First-principles data

We ran r2SCAN on a Zn atom (bonded to 4 O; 4.00 Å from the defect) at an O vacancy holding one H (charge -1; as H on metal; the missing O was bonded to 2 In and 1 Ga; nearest metals Ga at 1.9 Å, In at 2.0 Å, In at 3.1 Å, Zn at 3.1 Å and In at 3.8 Å) in a-InGaZnO4 (low density, 4.75 g/cc) (remark: not checked against measurements; a learned potential made the glass; it may ionize in a larger cell; metals trap two of the electrons, and in HSE06 such forms are almost never as stable as charge +1; without the cell's charged background, about 0.2 eV higher per unit of positive charge; with the core hole its sign may differ) and found that its initial-state Zn 1s core-level binding energy shift relative to the Zn average in the defect-free film is -0.66 eV and its change in the atom's initial-state Zn 1s binding energy on introducing the defect is -0.69 eV.
We ran r2SCAN on a Zn atom (bonded to 3 O and 1 H; to 4 O without the defect; 1.74 Å from the defect) at an O vacancy holding one H (charge +1; as H on metal; the missing O was bonded to 1 Ga and 3 Zn; nearest metals Zn at 1.8 Å, Zn at 1.9 Å, Zn at 2.3 Å, Ga at 2.8 Å and Zn at 3.3 Å) in amorphous indium gallium zinc oxide with an atomic ratio of In:Ga:Zn = 1:3:6 (remark: not checked against measurements; a learned potential made the glass; without the cell's charged background, about 0.2 eV higher per unit of positive charge; with the core hole its sign may differ) and found that its initial-state Zn 1s core-level binding energy shift relative to the Zn average in the defect-free film is 0.34 eV and its change in the atom's initial-state Zn 1s binding energy on introducing the defect is 0.45 eV.
When a Zn atom (neighbours O at 1.89, 1.92, 2.05 and 2.32 Å; nearest metal Zn at 2.83 Å; 2.7 Å from the defect) at an O vacancy (charge +2; the missing O was bonded to 1 In and 3 Zn; nearest metals Zn at 1.9 Å, In at 2.6 Å, Zn at 2.7 Å, Zn at 2.7 Å and Zn at 3.1 Å) in amorphous indium-zinc oxide (1:3 In:Zn) is calculated with r2SCAN (remark: not checked against measurements; a learned potential made the glass; without the cell's charged background, about 0.2 eV higher per unit of positive charge; with the core hole its sign may differ), the initial-state Zn 1s core-level binding energy shift relative to the Zn average in the defect-free film is 0.01 eV and the change in the atom's initial-state Zn 1s binding energy on introducing the defect is 0.79 eV.
We ran r2SCAN on a Zn atom (bonded to 4 O; 3.93 Å from the defect) at interstitial H (charge -1; as H on metal; nearest metals Zn at 1.7 Å, In at 1.7 Å, Zn at 2.5 Å, In at 3.1 Å and In at 3.3 Å) in amorphous indium gallium zinc oxide with an atomic ratio of In:Ga:Zn = 5:1:3 (remark: not checked against measurements; a learned potential made the glass; usually not the lowest form at this charge; without the cell's charged background, about 0.2 eV higher per unit of positive charge; with the core hole its sign may differ) and found that its initial-state Zn 1s core-level binding energy shift relative to the Zn average in the defect-free film is 0.14 eV and its change in the atom's initial-state Zn 1s binding energy on introducing the defect is -0.10 eV.